Ba3InAs3 [Pnma]
functional: r2SCAN+rVV10
calculated density: 5.36 g/cm3
energy above the lowest-energy combination of other phases: -36 meV/atom
energy of cohesion: 3.88 eV atom⁻¹

monoclinic YP5 [P2_1/m]
functional: DFT-r2SCAN
mean atomic volume: 20.4 Å³/atom

kotulskite (PdTe) [P63/mmc], dilute Ru solute
functional: DFT-r2SCAN
solution energy of Ru on the Pd site: 0.20 eV
Pd-site substitutional solution enthalpy of Ru at solute saturation: 0.89 eV
misfit volume of substitutional ruthenium on the palladium sublattice: -4.1 Å^3

tetragonal W2FeB2 [P4/mbm]
functional: DFT-r2SCAN
site magnetic moment (max.): 2.39 μ_B
μ_0M: 0.00 T
unsigned degree of spin polarisation at E_F: 0.00 %
E(lowest non-FM order) − E(FM): -64 meV per magnetic atom

rhombohedral RhSiS3 [R-3]
functional: r2SCAN+rVV10
exfoliation energy: 21.7 meV/Å²
non-dispersion part of the exfoliation energy: 4.6 meV/Å²

tetragonal Ga2SbP [P-4m2]
functional: r2SCAN+rVV10
E_f: -0.28 eV atom⁻¹

orthorhombic Pr2Ni2Au [Cmmm]
functional: DFT-r2SCAN
mean atomic volume: 21.0 Å³/atom

monoclinic Ag2GeTeS2 [Cc]
functional: DFT-r2SCAN
shear elastic modulus: 15 GPa
elastic modulus (E): 38 GPa